Task: estimate the RPA, on RPBE's structures result for a (0001)-oriented Zr2BTe surface [P63/mmc, No. 194] (sites: 2).
Answer: CO adsorption energy E_ads calculated within the random-phase approximation (RPA) -2.81 eV